DFT results

We ran PBEsol (partly with r²SCAN force constants) + T-matrix and Boltzmann transport on P-site As (As$_{P}$) in zinc-blende AlP (neutral) (remark: the same calculation in r2SCAN missed its lab check) and found that its 300 K lattice thermal conductivity at a defect density of 1E17 cm-3 is 82.6 W/m-K, its lattice component of the thermal conductivity at 300 K with 1 × 10¹⁸ defects per cm³ is 81.8 W/m-K, its κ$_{L}$ at 300 K with 1 × 10¹⁹ defects/cm³ is 75.4 W/m-K, its κ$_{L}$ at 300 K with 1 × 10²⁰ defects/cm³ is 52.0 W/m-K and its phonon heat conductivity for 1 × 10²¹ defects per cubic centimeter at 300 K is 23.0 W/m-K. We ran PBEsol (partly with r²SCAN force constants) + T-matrix and Boltzmann transport on Zn-site In (In$_{Zn}$) in OZn (charge +1, no free-carrier scattering, 1e20 defects/cm³, averaged over directions) (remark: the same calculation in r2SCAN missed its lab check on dopants that give free carriers) and found that its phonon thermal conductivity at 300 K with the defect's mass mismatch but unchanged force constants is 39.8 W/m-K.